With LAK, we obtain for BaSrAgSbO₆ (space group No. 82) a volume of 14.4 Å³/atom.

Calculations on Pb substituting for Ge in A15 Nb3Ge (space group Pm-3n) (1 in 8) with AM05 yield a density of states within about 0.4 eV of the Fermi level of 1.097 states/eV per atom.

Calculations on Cu$_3$Sc$_3$SiGe$_2$ (space group P31m, #157) with GGA-PBEsol yield a density of states within about 0.4 eV of the Fermi level of 0.241 states/eV per atom.

With r2SCAN+SOC, we obtain for a neutral vacancy on the Na sublattice (6-fold site) in BiNa$_2$Cs (space group P$\bar{3}$m1, #164) (pure-element reservoirs, 32-atom supercell) (remark: doubtful: it includes the strain energy of another functional's geometry) a formation energy of 1.11 eV.

With HSE, we obtain for CrEuO$_3$(001) surface (space group Pnma, #62) (8.0 Å thick film) (remark: not the ground state) a net magnetic moment of 1.80 μB/atom.

With GGA-PBEsol, we obtain for Mg on the Sc site in Co$_3$ScB$_2$ (space group P6/mmm, #191) (1-in-6 replacement) a substitution energy of 1.76 eV.

With PET-OMat-S (machine-learned potential), we obtain for V substituting for Mn in Cu2Sb-type MnAlGe (space group P4/nmm) (1 in 8) a substitution energy of 0.19 eV.

With vdW-DF-cx, we obtain for Mn on the Ti site in ilmenite TiNiO$_3$ (space group R$\bar{3}$, #148) (doped with 7.14% manganese) (remark: not the ground state) a net spin moment of the cell of 31 μB and a largest spin moment on one atom of 2.732 μB.